DFT results

formula & symmetry & system & theory & remark & result \\
\hline
amorphous In-Ga-Zn oxide (In:Ga:Zn = 5:1:6) & - & O atom (bonded to 1 In and 3 Zn at 1.93 to 2.43 Å), defect-free, quenched sample 2 & LAK on r2SCAN geometries & such values missed their lab check; a learned potential made the glass & C_Q(¹⁷O) -2.25 MHz \\
gas-phase dissociative electron attachment e⁻ + Nb(NtBu)F3 → NbF3 + NtBu⁻ & - & - & PBE0-D3(BJ)//ωB97X-D3(BJ) & not checked against measurements; a ground state's spin is unsure & thermodynamic threshold (T = 0 K) 5.32 eV \\
gas-phase dissociative electron attachment e⁻ + SeMe(NCO) → SeMe⁻ + NCO & - & - & r2SCAN-D4//ωB97X-D3(BJ) & not checked against measurements & thermodynamic threshold (T = 0 K) 0.87 eV \\
gaseous SnEtCl3 & - & name: trichloro(ethyl)tin & ωB97M-V without VV10//ωB97X-D3(BJ) & - & magnitude of the dipole moment 3.61 D \\
shorted metal-ferroelectric-metal structure of Pca2_1 Hf0.5Zr0.5O2(001) with Mo(110) as top and bottom electrodes & - & 8 cation planes thick, ordered alloy, bcc Mo strained to fit the film, abrupt single-domain model, polarization counted from cubic fluorite, with 1/2 N added for each outermost cation at its top interface, polarized toward the top interface, at the interface that the polarization points toward & r2SCAN+rVV10 & not checked against measurements & areal density of N(film)–Mo(electrode) contacts 11.4 per nm²; min. contact length (film N to electrode Mo) 2.01 Å; mean contact distance between the film's nitrogen and the electrode's molybdenum atoms 2.11 Å; areal density of O(film)–Mo(electrode) contacts 10.1 per nm²; min. contact length (film O to electrode Mo) 2.09 Å; mean contact distance between the film's oxygen and the electrode's molybdenum atoms 2.20 Å \\
single Sc atom on freestanding graphene containing a 21.8° tilt grain boundary composed of 5-7 rings & - & where it lands & r2SCAN+rVV10 & this method missed its lab check & distance from the sheet's mid-plane 1.63 Å \\
iridium (Ir) & Fm-3m & iron on a lattice site (Fe(Ir)) & RPBE on r2SCAN geometries & not checked against measurements & heat of solution of Fe from bulk iron -0.37 eV \\
Al7BN8 & Cm & Sn on Al's site, an ordered alloy, on the 4b site with 4 N neighbours at a mean 1.90 Å & HSE06 & a charge may not be stable; the host's gap may be too narrow; this method missed its lab check & donor level (+/0) above Ev 3.82 eV; donor level (+/0) below Ec 1.24 eV; acceptor level (0/−) above Ev 3.87 eV; acceptor level (0/−) below Ec 1.19 eV \\
clean (110) surface of molybdenum & - & reaction RuCpEt(CO)2 → Ru(C5H5)(CO)2* + Et* (RuCpEt(CO)2 = dicarbonyl(cyclopentadienyl)(ethyl)ruthenium), 1.12 nm² cell, gas at 10 Pa & transition-state theory on r2SCAN+rVV10 & this method missed its lab check on sticking probabilities; with estimated vibrations & common logarithm of the net per-site reaction rate in s⁻¹ at 150 °C, competition from other reactions ignored 4.2; common logarithm of the net per-site reaction rate in s⁻¹ at 250 °C, competition from other reactions ignored 4.2; common logarithm of the net per-site reaction rate in s⁻¹ at 350 °C, competition from other reactions ignored 4.1; common logarithm of the net per-site reaction rate in s⁻¹ at 450 °C, competition from other reactions ignored 4.1 \\
corundum (aluminum oxide) & - & aluminum vacancy defect (v(Al)), charge 0, spin 3/2, about C3 symmetry, nucleus: Al with 6 O at 1.76 to 2.08 Å, 1.94 Å from the atom with the most spin, mean of 3 alike & HSE06 & the ground state is unsure; the isotropic part lacks core polarization & smallest-magnitude principal value of the ²⁷Al hyperfine tensor -4.54 MHz; ²⁷Al principal hyperfine constant Aii (middle in magnitude) -5.78 MHz; aluminum-27 A-tensor principal value with the largest magnitude -6.00 MHz \\
ligand redistribution Ti(CH3)Cl3(g) + Si2H6(g) → TiHCl3(g) + CH3SiH2SiH3(g) & - & - & ωB97X-D3(BJ) & - & Ti–C interatomic distance for the bond that reacts in the first reactant 2.01 Å; Ti–C Mayer bond order in the first reactant (reacting bond) 1.20; Hirshfeld charge of Ti in the first reactant 0.45 e; r(Si-H) for the reacting bond of reactant 2 1.49 Å; BO_Mayer(Si–H) of the reacting bond in reactant 2 0.95; Si Hirshfeld charge (reaction site, second reactant) 0.2 e \\
gas-phase dissociation BMeI → BI + CH3 & - & - & CCSD(T)//ωB97X-D3(BJ) & not checked against measurements & BDE at 0 K 2.84 eV \\
the MnP-type NiSi(010) / 3.5 O atoms per nm² / MnP-type NiSi(010) junction & - & listed from the bottom up, close-packed rows parallel & PBEsol & the same calculation in r2SCAN missed its lab check; an idealized interface; the parted faces rebuild; a lower structure may exist & work of separation along the weakest cleavage plane 3.03 J m⁻² \\
Sc3Cu4Ge4 & Immm & r2SCAN structure, axes a < b < c & PBEsol + Boltzmann transport with a constant mean free path & not checked against measurements & Δρ⊥/ρ0 (orbital, averaged over three axes, Bλ = 100 T·nm) 1.2 %; Δρ⊥/ρ0 (orbital, averaged over three axes, Bλ = 1000 T·nm) 34 %; orbital Δρ∥/ρ0 averaged over three axes at Bℓ = 100 T·nm 0.43 %; orbital Δρ∥/ρ0 averaged over three axes at Bℓ = 1000 T·nm 7.1 % \\
the gas-phase reaction [ZnMe(SH)]2 → 2 ZnMe(SH) & - & - & ωB97M-V//PBE0-D3(BJ) & not checked against measurements & dissociation enthalpy at 298 K 73.7 kJ mol⁻¹; reaction Gibbs free energy at 298 K and 1 bar 24 kJ mol⁻¹; reaction Gibbs free energy at 500 K and 1 bar -12 kJ mol⁻¹; reaction Gibbs free energy at 700 K and 1 bar -47 kJ mol⁻¹ \\
sulfur atom replacing hafnium in a free-standing 1T-HfS2 monolayer & - & - & r2SCAN+rVV10+SOC & one charge is never the lowest in HSE06 (negative U); such values missed their lab check & acceptor level (0/−) above Ev 1.46 eV; acceptor level (0/−) below Ec 0.11 eV; vacuum-aligned ε(0/-1) -5.18 eV; double acceptor level (−/2−) above Ev 1.54 eV; double acceptor level (−/2−) below Ec 0.02 eV; vacuum-aligned ε(-1/-2) -5.10 eV \\